Simulation summary

crystal	space group	theory	modulus of rigidity [GPa]	Young's modulus [GPa]
intermetallic V₂RuHg	P4/nmm	r2SCAN	39	106